{"compound": "monoclinic VP4", "space_group": "C2/m, #12", "method": "LDA", "atomic volume [Å3/atom]": 15.0}
{"compound": "cubic WIrTiAl", "space_group": "F-43m, #216", "system": "on the lattice of NbIrTiAl", "method": "r²SCAN", "mean nearest-neighbour distance [Å]": 2.736, "average nearest-neighbor distance at the 8-coordinate W site [Å]": 2.736}